With DFT-r2SCAN, we obtain for TiSnNbTe6 (space group Cm) (remark: doubtful: it includes the strain energy of another functional's geometry) a formation enthalpy of -0.45 eV atom⁻¹.

Calculations on orthorhombic Sr2Li2CTe (space group Pmn21, orthorhombic) with DFT-PBE yield a hole effective mass (harmonic mean over directions) of 0.431 m₀.